Simulation summary

| compound | space group | system | functional | remark | result |
|---|---|---|---|---|---|
| lutetium orthoaluminate | Imma | Al-site Ge, 1 out of 8 | HSE06 hybrid DFT | doubtful: it includes the strain energy of another functional's geometry | substitution energy E_sub 7.71 eV |
| Al2GaNiRh2Ti3 | Amm2 | neutral vacancy on the Ti sublattice (site 2 of 2), 27-atom simulation cell | r2SCAN meta-GGA | - | average outward displacement of the defect's nearest neighbors -0.041 angstrom; maximum host-atom displacement 0.243 angstrom |